Within r²SCAN-L, tetragonal YC₂ (space group I4/mmm, no. 139) is found to have a density of states within about 0.4 eV of the Fermi level of 0.266 states/eV per atom.

CaLa₂Cu₃ (space group P4/mmm, no. 123) was studied in rev-vdW-DF2, where its density of states within about 0.4 eV of the Fermi level equals 0.883 states/eV per atom.

Within vdW-DF, AuAgBiSe₃ (space group P2₁/m, no. 11) is found to have a density of states within about 0.4 eV of the Fermi level of 0.395 states/eV per atom.

A neutral Pd-on-Cd antisite in CaPdCd (space group Pnma) (24-atom cell) was studied in GGA-PBEsol, where its density of states within about 0.4 eV of the Fermi level equals 0.405 states/eV per atom.

Within HSE06, Mg₅Sc₆Al (space group Cmmm, no. 65) is found to have a density of states within about 0.4 eV of the Fermi level of 0.702 states/eV per atom.

Mg2RuPt9 (space group P4/mmm) was studied in OFR2, where its density of states within about 0.4 eV of the Fermi level equals 0.967 states/eV per atom.

Within OFR2, neutral Nᵢ in Ni₇Sn (space group Fm-3m, no. 225) (32 atoms/cell) is found to have a density of states within about 0.4 eV of the Fermi level of 1.187 states/eV per atom, a spin polarisation near the Fermi level of -35.88 %, a net spin moment of the cell of 8.436 μB and a largest spin moment on one atom of 0.680 μB.

Within r²SCAN+rVV10, TiBr₂I (space group Cmcm, no. 63) is found to have a density of states within about 0.4 eV of the Fermi level of 0.647 states/eV per atom and a largest spin moment on one atom of 0.107 μB.

Zn substituting for Ni (site 4 of 4) in Pd3Ni7 (space group P-6m2) (3.57% Zn) was studied in r²SCAN, where its density of states within about 0.4 eV of the Fermi level equals 1.226 states/eV per atom, its spin polarisation near the Fermi level equals -63.52 %, its net spin moment of the cell equals 22.73 μB and its largest spin moment on one atom equals 0.891 μB.

Within HSE03, P(Te) (site 3 of 3) in ZrMoSeTe₃ (space group P3m1, no. 156) (1 out of 12) is found to have a density of states within about 0.4 eV of the Fermi level of 0.256 states/eV per atom.

Zr substituting for Nb in Cr2TaNbC4 (space group R-3m) (1 in 4) was studied in HSE06, where its density of states within about 0.4 eV of the Fermi level equals 0.184 states/eV per atom, its spin polarisation near the Fermi level equals 35.37 % and its largest spin moment on one atom equals 2.530 μB.

Within GGA-PBEsol, Li substituting for Ni in Ni3Sn (space group P63/mmc) (1 in 18) is found to have a density of states within about 0.4 eV of the Fermi level of 0.756 states/eV per atom.

Neutral Va(C) (site 3 of 6) in ZrTaC₂ (space group P3m1, no. 156) (36 atoms/cell) was studied in LDA, where its density of states within about 0.4 eV of the Fermi level equals 0.237 states/eV per atom.

W(Ta) in TaNb₂Rh₃ (space group P4/mmm, no. 123) (1 out of 4) was studied in optB88-vdW, where its density of states within about 0.4 eV of the Fermi level equals 0.795 states/eV per atom.

Within LDA, ScAg8Zn2 (space group C2/m) is found to have a density of states within about 0.4 eV of the Fermi level of 0.303 states/eV per atom.

Ru substituting for Cu in Sr2CuO3 (space group Immm) (1 in 5) was studied in r²SCAN (remark: doubtful: two programs disagree under PBEsol), where its density of states within about 0.4 eV of the Fermi level equals 0.166 states/eV per atom, its spin polarisation near the Fermi level equals -45.50 %, its net spin moment of the cell equals 3.973 μB and its largest spin moment on one atom equals 1.783 μB.

Pd₂ZnIn (space group Fm-3m, no. 225) was studied in r²SCAN, where its density of states within about 0.4 eV of the Fermi level equals 0.328 states/eV per atom.

Within GGA-PBEsol, neutral Ta(Al) (next to 6 Al and 6 Ta) in ZrTa₃Al₂C₂ (space group P3m1, no. 156) (32 atoms/cell) (remark: doubtful: the average over energy may be far from the value at the Fermi level itself, and can even change the other way) is found to have a density of states within about 0.4 eV of the Fermi level of 0.368 states/eV per atom.

A15 Ta₃Sn was studied in r²SCAN+rVV10+SOC, where its density of states within about 0.4 eV of the Fermi level equals 0.960 states/eV per atom.

Mo(W) in TiW₂NbSe₈ (space group P-6m2, no. 187) (1 out of 8) was studied in r²SCAN+rVV10 (remark: doubtful: the cells may differ in a second way, such as a distortion that only some of them made, so their differences needn't come from the stated change), where its density of states within about 0.4 eV of the Fermi level equals 0.317 states/eV per atom.

ZrFeCo4 (space group F-43m) was studied in r²SCAN+rVV10, where its density of states within about 0.4 eV of the Fermi level equals 0.914 states/eV per atom, its spin polarisation near the Fermi level equals -56.96 % and its largest spin moment on one atom equals 3.097 μB.

Within GGA-PBEsol, neutral Oᵢ in Y₃ZnAl₂ (space group P4/mmm, no. 123) (24 atoms/cell) is found to have a density of states within about 0.4 eV of the Fermi level of 0.522 states/eV per atom.

Sn₄Si₁₂C₄Ge₁₁P (space group Cm, no. 8) was studied in r²SCAN+rVV10, where its density of states within about 0.4 eV of the Fermi level equals 0.101 states/eV per atom.

Neutral Va(Pt) (next to 2 Pd, 8 Pt and 2 Ru) in RuPt₆Pd (space group P4/mmm, no. 123) (32 atoms/cell) was studied in HSEsol, where its density of states within about 0.4 eV of the Fermi level equals 0.925 states/eV per atom.

Within GGA-PBEsol, As(Sn) (8-fold site) in BaPtSn₃ (space group I4mm, no. 107) (1 out of 15) is found to have a density of states within about 0.4 eV of the Fermi level of 0.345 states/eV per atom.

MgRh₃B (space group Amm2, no. 38) was studied in MS-PBEl, where its density of states within about 0.4 eV of the Fermi level equals 0.623 states/eV per atom.

Zr(Nb) in MAX-phase Nb₂GaC (1 out of 16) was studied in HSE06, where its density of states within about 0.4 eV of the Fermi level equals 0.320 states/eV per atom.

Within r²SCAN+SOC, neutral Zn(Hf) in ScHfZn₂ (space group P4/mmm, no. 123) (32 atoms/cell) is found to have a density of states within about 0.4 eV of the Fermi level of 0.653 states/eV per atom.

Within BLYP, Y2PtAl (space group P4/mmm) is found to have a density of states within about 0.4 eV of the Fermi level of 0.518 states/eV per atom.

Neutral S(P) in Sc₄Sb₂PS (space group P2/m, no. 10) (32 atoms/cell) was studied in r²SCAN, where its density of states within about 0.4 eV of the Fermi level equals 0.370 states/eV per atom.

Within vdW-DF3-opt2, neutral Cu(Ni) in NiAu₄Cu₃ (space group Pmmm, no. 47) (32 atoms/cell) is found to have a density of states within about 0.4 eV of the Fermi level of 0.418 states/eV per atom.

Within vdW-DF, neutral Va(Al) in Sr₂HfAlO₆ (space group Fm-3m, no. 225) (40 atoms/cell) is found to have a density of states within about 0.4 eV of the Fermi level of 0.641 states/eV per atom.